Q: What does HSE06 on r2SCAN geometries give for an O atom (bonded to 2 Ga and 1 Zn; 2.57 Å from the defect) at interstitial H (charge -1; as a hydroxyl; nearest metals Ga at 2.4 Å, Ga at 2.5 Å, Zn at 2.5 Å, Ga at 2.7 Å and Ga at 2.9 Å) in amorphous gallium zinc oxide with an atomic Ga:Zn ratio of 1:1 (remark: such values missed their lab check; a learned potential made the glass; metals trap two of the electrons, and in HSE06 such forms are almost never as stable as charge +1; includes a lasting rearrangement of the glass)?
A: The NQCC C_Q for ¹⁷O is 5.95 MHz.